Relaxed structures from a DFT study of O3 adsorbed on Ru(0001) precovered with 3.1 Me-amd per nm²

They can include metastable forms and reference structures, such as a clean host or a free molecule. Learned potentials proposed many of the starting structures, and made any amorphous part.

A slab (C20H45N10O3Ru100, net moment 0.9 μB), relaxed in rev-vdW-DF2 with the first 50 atoms held:
178
Lattice="13.5531 0 0 -6.7765 11.7373 0 0 0 25" pbc="T T F"
Ru 0 1.565 6
Ru 2.711 1.565 6
Ru 5.421 1.565 6
Ru 8.132 1.565 6
Ru 10.842 1.565 6
Ru -1.355 3.912 6
Ru 1.355 3.912 6
Ru 4.066 3.912 6
Ru 6.777 3.912 6
Ru 9.487 3.912 6
Ru -2.711 6.26 6
Ru 0 6.26 6
Ru 2.711 6.26 6
Ru 5.421 6.26 6
Ru 8.132 6.26 6
Ru -4.066 8.607 6
Ru -1.355 8.607 6
Ru 1.355 8.607 6
Ru 4.066 8.607 6
Ru 6.776 8.607 6
Ru -5.421 10.955 6
Ru -2.711 10.955 6
Ru 0 10.955 6
Ru 2.711 10.955 6
Ru 5.421 10.955 6
Ru 1.355 0.782 8.138
Ru 4.066 0.782 8.138
Ru 6.777 0.782 8.138
Ru 9.487 0.782 8.138
Ru 12.198 0.782 8.138
Ru 0 3.13 8.138
Ru 2.711 3.13 8.138
Ru 5.421 3.13 8.138
Ru 8.132 3.13 8.138
Ru 10.843 3.13 8.138
Ru -1.355 5.477 8.138
Ru 1.355 5.477 8.138
Ru 4.066 5.477 8.138
Ru 6.777 5.477 8.138
Ru 9.487 5.477 8.138
Ru -2.711 7.825 8.138
Ru 0 7.825 8.138
Ru 2.711 7.825 8.138
Ru 5.421 7.825 8.138
Ru 8.132 7.825 8.138
Ru -4.066 10.172 8.138
Ru -1.355 10.172 8.138
Ru 1.355 10.172 8.138
Ru 4.066 10.172 8.138
Ru 6.777 10.172 8.138
Ru 0.001 1.557 10.264
Ru 2.715 1.572 10.289
Ru 5.418 1.568 10.283
Ru 8.133 1.564 10.265
Ru 10.838 1.56 10.271
Ru -1.362 3.902 10.266
Ru 1.35 3.912 10.271
Ru 4.069 3.895 10.275
Ru 6.771 3.916 10.277
Ru 9.487 3.91 10.269
Ru -2.73 6.273 10.266
Ru 0.009 6.263 10.269
Ru 2.696 6.263 10.267
Ru 5.43 6.263 10.271
Ru 8.133 6.265 10.275
Ru -4.068 8.605 10.297
Ru -1.362 8.604 10.276
Ru 1.347 8.6 10.268
Ru 4.068 8.607 10.271
Ru 6.777 8.606 10.284
Ru -5.421 10.952 10.275
Ru -2.712 10.964 10.286
Ru 0.001 10.955 10.268
Ru 2.718 10.956 10.281
Ru 5.417 10.95 10.275
Ru 1.347 0.783 12.307
Ru 6.803 0.777 12.303
Ru 12.209 0.792 12.303
Ru 8.156 3.148 12.309
Ru 10.811 3.138 12.31
Ru -1.386 5.444 12.284
Ru 9.478 5.449 12.32
Ru 4.094 5.502 12.3
Ru 6.789 5.475 12.316
Ru 2.683 7.803 12.305
Ru 5.395 7.8 12.318
Ru 1.349 10.146 12.302
Ru -4.056 10.195 12.319
Ru 4.062 0.823 12.414
Ru 9.489 0.765 12.421
Ru -0.028 3.11 12.386
Ru 5.443 3.12 12.4
Ru 2.639 3.175 12.368
Ru 1.381 5.453 12.366
Ru -2.66 7.824 12.387
Ru -0.03 7.811 12.377
Ru 8.12 7.832 12.417
Ru -1.325 10.174 12.379
Ru 4.03 10.16 12.378
Ru 6.795 10.169 12.389
N 2.053 4.395 14.193
N -1.371 7.714 14.222
H 4.009 5.326 14.273
H -1.435 5.561 14.287
N -1.068 10.002 14.445
N 3.673 10.112 14.424
N 9.566 0.525 14.506
N 3.979 1.153 14.493
N 5.477 2.931 14.484
N 0.045 3.272 14.47
N 7.978 8.008 14.499
H 4.729 8.29 14.548
N 6.939 10.087 14.464
H 12.478 0.028 14.561
H 6.426 0.231 14.59
H 7.102 4.24 14.613
H -4.147 11.294 14.601
H 11.802 2.232 14.683
H 9.118 2.554 14.733
H 8.742 6.065 14.675
C 3.113 5.108 14.916
C 1.049 3.924 15.017
C -1.345 6.447 14.963
C -1.173 8.821 15.02
C 7.522 9.092 15.144
C 3.129 11.118 15.122
C 4.671 2.094 15.151
C 4.039 8.901 15.161
C -0.476 11.079 15.232
C 6.414 11.225 15.207
C 3.099 0.292 15.275
C 9.11 1.635 15.34
C -1.062 2.818 15.309
C 6.305 3.849 15.267
H 2.772 6.062 15.34
C 8.501 6.922 15.324
H 3.16 8.279 15.408
H 0.427 0.204 15.489
H -0.402 6.324 15.518
H 5.734 4.715 15.65
H -2.205 6.342 15.646
H 0.515 10.78 15.603
H 8.076 1.486 15.702
H -1.632 3.667 15.728
H 3.536 4.501 15.729
H 2.287 0.868 15.756
H -4.123 7.212 15.847
H -0.722 2.179 16.142
H 6.793 3.352 16.123
H 7.765 6.585 16.077
H 4.564 9.12 16.105
H 5.867 10.925 16.115
H -1.098 11.373 16.093
H -3.144 11.465 16.061
H 9.765 1.802 16.214
C 1.132 4.189 16.495
C -1.016 8.661 16.505
C 7.666 9.173 16.648
C 2.904 10.935 16.608
C 4.587 2.196 16.66
H 1.367 5.25 16.699
H 0.01 8.328 16.769
H 2.527 9.924 16.819
H -1.708 7.907 16.9
H 3.645 1.795 17.047
H 4.68 3.233 17.004
H 1.945 3.599 16.951
H 0.202 3.932 17.011
O 1.845 7.377 16.982
H -4.929 8.748 16.973
H -1.209 9.603 17.029
H 7.623 10.206 17.007
H 2.191 11.66 17.009
H 5.404 1.626 17.137
H 6.867 8.602 17.151
H 3.846 11.05 17.172
O 3.984 6.758 17.499
O 2.876 7.379 17.903
